First-principles data

a 4-layer stack of WS2 in AbA BcB AbA BaB stacking (sites lettered from the bottom, anions in capitals) was studied in r2SCAN+rVV10 (remark: not checked against measurements), where its interlayer E_bind (per interface) equals 22.34 meV/Å^2, its electrostatic potential jump from the vacuum below to the vacuum above equals 0.9 mV and its out-of-plane 2D polarization (positive upward) equals 0.008 pC/m.
AP-stacked bilayer SnS2 along the sliding path from AbC AcB to AbC BaC (with -4% biaxial strain applied, stacking notation starts at the bottom, capitals mark anions) was studied in rev-vdW-DF2 (remark: not checked against measurements; sensitive to the choice of valence shells), where its energy per unit area required to separate the layers equals 17.53 meV/Å^2, its activation energy for interlayer sliding equals 14.63 meV per unit cell, its E_barrier/A for interlayer sliding equals 1.356 meV/Å^2 and its maximum shear stress along the interlayer sliding path equals 337 MPa.
a parallel bilayer of WSe2 sliding from AbA BcB to AbA CaC stacking (at +4% biaxial strain, sites lettered from the bottom, anions in capitals) was studied in DFT-LDA (remark: not checked against measurements; the LDA lacks long-range dispersion), where its energy per unit area required to separate the layers equals 13.22 meV/Å^2.
a van der Waals stack of 5 MoS2 sheets in the order AbA, CaC, AcA, CaC, AbA (bottom-up stacking notation, uppercase anions) was studied in DFT-LDA (remark: not checked against measurements; the LDA lacks long-range dispersion), where its interlayer E_bind (per interface) equals 12.72 meV/Å^2.
a parallel bilayer of InSe sliding from AbbA BccB to AbbA CaaC stacking (at -1% biaxial strain, sites lettered from the bottom, anions in capitals) was studied in DFT-LDA (remark: not checked against measurements; the LDA lacks long-range dispersion), where its energy per unit area required to separate the layers equals 10.05 meV/Å^2.
Within r2SCAN+rVV10, monolayer MoS2 on a polar monolayer of CuGaP2Se6 (2×2 on 1×1 cells, the polar layer strained to fit, the polar layer's dipole towards MoS2, which lies on its side with the Cu) (remark: not checked against measurements) is found to have an energy per unit area required to separate the layers of 17.80 meV/Å^2, a distance from the top atomic plane of the lower layer to the bottom atomic plane of the upper layer of 3.370 Å, an electrostatic potential offset of the upper vacuum from the lower vacuum of 0.251 V and a Δne (polar layer → MoS2) of 3.85 ×10¹² cm⁻².
the MoSe2/MoSe2/WSe2 trilayer (bottom to top) with AbA BaB AbA stacking (sites labeled bottom to top, uppercase for anions and lowercase for cations, strained to the same lattice parameter) was studied in DFT-LDA (remark: not checked against measurements; the LDA lacks long-range dispersion), where its interlayer E_bind (per interface) equals 13.64 meV/Å^2.
a bilayer of MoSSe (S-Mo-Se from the bottom) on MoSSe (Se-Mo-S from the bottom) sliding from AbA BaB to AbA CbC stacking (bottom-up stacking notation, uppercase anions) was studied in rev-vdW-DF2 (remark: not checked against measurements; sensitive to the choice of valence shells), where its interlayer binding energy for AbA BaB stacking equals 22.34 meV/Å^2, its sliding energy barrier from AbA BaB stacking equals 18.94 meV per unit cell, its sliding barrier per unit area Eb/A from AbA BaB stacking equals 2.100 meV/Å^2, its energy barrier for sliding out of the AbA CbC configuration equals 10.59 meV per unit cell and its peak shear stress between the layers on leaving the AbA BaB registry equals 499 MPa.
a GaS monolayer on a polar α-In2Se3 monolayer (GaS (2×2) rotated 30° on the six-coordinate face of the polar monolayer (√3×√3), the latter strained to match and polarized away from the interface) was studied in rev-vdW-DF2 (remark: not checked against measurements), where its energy per unit area required to separate the layers equals 12.82 meV/Å^2, its distance from the top atomic plane of the lower layer to the bottom atomic plane of the upper layer equals 3.340 Å and its electrostatic potential offset of the upper vacuum from the lower vacuum equals -0.965 V.
a 5-layer stack of BN in Ab Ba Ac Ca Ac stacking (bottom-up stacking notation, uppercase anions) was studied in r2SCAN+rVV10 (remark: not checked against measurements), where its interlayer E_bind (per interface) equals 21.40 meV/Å^2, its electrostatic potential jump from the vacuum below to the vacuum above equals 125.2 mV and its out-of-plane 2D polarization (positive upward) equals 1.109 pC/m.
a 0°-aligned GaS bilayer with one layer shifting laterally from AbbA BccB to AbbA CaaC registry (bottom-up stacking notation, uppercase anions) was studied in rev-vdW-DF2 (remark: not checked against measurements; sensitive to the choice of valence shells), where its energy per unit area required to separate the layers equals 15.79 meV/Å^2, its activation energy for interlayer sliding equals 13.35 meV per unit cell, its E_barrier/A for interlayer sliding equals 1.189 meV/Å^2 and its maximum shear stress along the interlayer sliding path equals 288 MPa.
a parallel-oriented vdW heterobilayer of SnS2 on GaSe whose stacking order changes from AbbA BcA to AbbA CaB by in-plane translation (sites labeled bottom to top, uppercase for anions and lowercase for cations, strained to the same lattice parameter) was studied in DFT-LDA (remark: not checked against measurements; the LDA lacks long-range dispersion), where its interlayer binding energy (in AbbA BcA stacking) equals 10.26 meV/Å².